Simulation summary

crystal  case  functional  result
[Ru(C4H5NO4)(H2O)3]⁺(aq)  octahedral, doublet, ligand bound by 1 amine N and 2 carboxyl O; ligand, in any protonation state: L-aspartate  B3LYP-D4/C-PCM with no outer waters  shortest bond length from Ru to the ligand's carboxyl O 1.983 Å; longest bond length from Ru to the ligand's carboxyl O 1.992 Å; bond length from Ru to the ligand's amine N 2.060 Å; shortest bond length from Ru to water 2.086 Å; longest bond length from Ru to water 2.154 Å
[Ru(C2O4)2(H2O)2]⁻ dissolved in water  octahedral, doublet, ligand bound by 4 carboxyl O; ligand, in any protonation state: oxalate  B3LYP-D4/C-PCM with no outer waters  shortest bond length from Ru to the ligand's carboxyl O 2.011 Å; longest bond length from Ru to the ligand's carboxyl O 2.049 Å; bond length from Ru to water 2.096 Å